First-principles data

Formula	Symmetry	Case	observed	Method	Theoretical band gap [eV]
orthorhombic Si2N2O (disilicon dinitride oxide)	No. 36	(010)-oriented surface, 5.5 Å slab	-	HSE06@PBE	4.1
tetragonal ZrGeO4 (zirconium germanate)	No. 88	-	-	GGA-PBEsol	3.9
thortveitite (Sc2Si2O7)	C2/m	-	-	GGA-PBEsol	4.4
monoclinic ordered In0.5AlGa0.5O3	No. 8	-	-	PBE0@PBE	5.3
chalcopyrite copper gallium selenide (110)	-	8.0 Å slab	bulk CuGaSe2 (chalcopyrite, I-42d): band gap 1.67 eV	HSE	2.0
trigonal AlBN2	No. 156	-	-	GW (G0W0@PBE)	5.6
SnSSe	-	atomically thin sheet	-	HSE	1.7
zincblende cadmium(II) oxide (110)	-	10.8 Å slab	CdO (Fm-3m): optical gap 2.3 eV (undoped)	HSE	1.5